Simulation summary

free-standing (011) slab of monoclinic (P21/c) Hf0.5Zr0.5O2 with 16 cation layers, plane-by-plane Hf/Zr ordering, uncovered surfaces | r2SCAN+rVV10 (remark: the same calculation in HSE06 missed its lab check; the k-mesh can miss a band edge) | depth of the bulk valence band maximum below the higher of the two surface vacuum levels: 6.33 eV | ionisation energy I from bulk E_v at the face with lower E_vac: 6.29 eV